- hexagonal WSe2 in P6_3/mmc, neutral tungsten interstitial, biaxially strained by -3% in the (0001) plane, supercell of 24 atoms, selenium-rich: rVV10 (remark: doubtful: it includes the strain energy of another functional's geometry) defect formation energy 6.54 eV
- rhombohedral PbCdTe2 (11-20) surface in R-3m, 4.5-Å-thick slab: PET-OMat-S (machine-learned potential) surface energy γ 0.08 J m⁻²
- hexagonal LaIr3B2 in P6/mmm: DFT (r2SCAN) density of electronic states g(E) within roughly 0.4 eV on either side of the Fermi level 0.351 states/eV per atom
- BiSb3Se2Te4, neutral selenium vacancy (next to 2 Bi and 4 Sb) in a sheet, 20 atoms per supercell: DFT (r2SCAN) CBM depth below vacuum 4.09 eV
- orthorhombic ordered In0.5Al0.5As0.5Sb0.5 in Pmm2, germanium incorporated on the arsenic sublattice, x_Ge = 25%: PBEsol+D3 computed HOMO-LUMO energy gap ΔE_HL 0.000 eV
- zinc-blende GaN (110) surface in F-43m, 6.4-Å-thick slab: PBE+D3(BJ) (remark: doubtful: it includes the strain energy of another functional's geometry) surface energy γ 2.03 J m⁻²
- AsPTe3 in C2/m, sheet, 2 layers: r2SCAN+D3(BJ) computed smallest direct gap 0.710 eV
- trigonal AuCuSn2 in P3m1, neutral tin vacancy (site 2 of 6), 36 atoms per supercell: DFT (PBEsol) density of electronic states g(E) within roughly 0.4 eV on either side of the Fermi level 0.360 states/eV per atom
- tetragonal Al2BP3 (100) surface in I-4m2, 7.2-Å-thick slab: HSE06@PBE CBM depth below vacuum 4.51 eV
- trigonal Au3CuSn4 (10-10) surface in P-3m1, 11.1-Å-thick slab: DFT (PBEsol) density of electronic states g(E) within roughly 0.2 eV on either side of the Fermi level 0.478 states/eV per atom
- HfZrNb2O8 in P422: revTPSS density of electronic states g(E) within roughly 0.4 eV on either side of the Fermi level 0.507 states/eV per atom
- rhombohedral Sb2Se2Te in R3m, isolated sheet, layer count 1: hybrid DFT (HSE06) (remark: doubtful) CBM depth below vacuum 4.62 eV
- beta-H2NiO2, isolated sheet, 4-layer: HSE03 E_vac − E_VBM 4.05 eV
- rock-salt HfN, neutral nitrogen vacancy, 32-atom simulation cell, N-rich chemical potentials: SevenNet-l3i5 (machine-learned potential) defect formation energy 2.93 eV
- anticotunnite Na2S (001) surface, 4.2-Å-thick slab: DFT (PBEsol) average distance from each atom to its closest neighbor 2.625 Å, height difference between the highest and lowest nuclei in the film 2.369 Å, closest atom–atom distance 2.620 Å
- α-NiS (10-10) surface in P6_3/mmc, 5.9-Å-thick slab: DFT (PBEsol) (remark: doubtful) density of electronic states g(E) within roughly 0.2 eV on either side of the Fermi level 0.559 states/eV per atom